When AlB2-type Ga2Ba (space group P6/mmm) (compare: elements) is calculated with LDA, the volume in the local-density approximation is 26.68 Å³/atom and the formation energy in the local density approximation is -0.506 eV per atom.
When Al3TcTh2 (space group P6_3/mmc) (compare: mixture) is calculated with LDA, the volume in the local-density approximation is 19.60 Å³/atom and the formation energy in the local density approximation is -0.423 eV per atom.
We ran LDA on SnAlNi6 (space group P4/mmm) (compare: elements) and found that its volume in the local-density approximation is 11.29 Å³/atom, its formation energy in the local density approximation is -0.338 eV per atom and its largest atomic magnetic moment in the local density approximation is 0.00 μB.
When TaRe (space group Pm-3m) (compare: elements) is calculated with LDA, the volume in the local-density approximation is 15.64 Å³/atom and the formation energy in the local density approximation is -0.398 eV per atom.